## two H trapped at one O vacancy in amorphous Ga2O3
DFT (r2SCAN) results
remark: a learned potential made the glass; not checked against measurements
standard deviation over sites of the reaction energy per H of filling the vacancy from H2 gas (charge 0 when empty and 0 when filled, Fermi level at the conduction band minimum): 0.07 eV
standard deviation over sites of the reaction energy per H of filling the vacancy from H2 gas (charge +2 when empty and 0 when filled, Fermi level at the conduction band minimum): 0.41 eV

## sinoite (Si2N2O), H–O defect pair (H_i–O_N), charge +1, spin 1/2, about C1 symmetry, nucleus: Si with 1 O at 1.62 Å and 3 N at 1.72 to 1.73 Å, 2.85 Å from the atom with the most spin
hybrid DFT (HSE06) results
remark: this charge is never the stable one
net spin on the atom (in its Voronoi cell): -0.001 electrons
net p spin on the atom (in its PAW sphere): -0.001 electrons
net d spin on the atom (in its PAW sphere): -0.001 electrons

## amorphous SiO2 with 4.1×10¹⁴ OH/cm², reaction O-H* + Ru(acac)2(CO)2 → O-Ru(acac)(CO)2* + Hacac (Ru(acac)2(CO)2 = bis(acetylacetonato)dicarbonylruthenium) at a full inhibitor layer of (dimethylamino)trimethylsilane (bound by SiMe3(NMe2) + H* → SiC3H9* + C2H7N; 2.8 per nm²), supercell area 1.45 nm², p_gas = 10 Pa
transition-state theory on rev-vdW-DF2//r2SCAN+rVV10 results
remark: not checked against measurements; from a constrained structure, not a true saddle; one patch of a glass that a learned potential made; the slab has a lower form; with estimated vibrations
log10 of the rate constant of the reaction from the adsorbed state in s⁻¹ (250 °C): -29.6

## structurally rearranged OH-functionalized amorphous Al2O3 surface following OH-to-Br ligand exchange at 5.4 nm⁻², reaction OH(surface) + HBr(g) → Br(surface) + H2O(g), surface unit cell of 1.11 nm²
HSE06//r2SCAN+rVV10 results
remark: not checked against measurements; a rebuilt layer, which a real surface needn't reach; one patch of a glass that a learned potential made
mean reaction energy (from zero up to this coverage): 0.01 eV
mean reaction energy (from 3.6 per nm² up to this coverage): 0.45 eV